Calculated properties

AgLaP2Se6 monolayer isostructural with monolayer CuInP2S6, relaxed from a polar start, dipole down by GGA-PBEsol (remark: not checked against measurements) => lattice constant 6.615 Å, thickness between its outer atomic planes 3.48 Å, out-of-plane 2D polarization (positive upward) -2.11 pC/m, electrostatic potential step (vacuum above minus below) -0.239 V
PtSSe/HfS2 heterobilayer (PtSSe on top, ordered S-Pt-Se from the bottom) under interlayer sliding from AbC AcB to AbC BaC stacking, stacking order: bottom → top, anions: uppercase, in-plane lattices: strained to match by optB86b-vdW (remark: not checked against measurements) => lattice constant 3.619 Å, change in the electrostatic potential step (vacuum above minus below) -130.0 mV, switchable 2D polarization (half the magnitude of the change in the vertical dipole per area) 0.576 pC/m
SnSSe-on-ZrSe2 bilayer, with the SnSSe layer ordered S-Sn-Se upward, going from AbC AbC to AbC BcA stacking by sliding, stacking order: bottom → top, anions: uppercase, in-plane lattices: strained to match by rev-vdW-DF2 (remark: not checked against measurements) => lattice constant 3.763 Å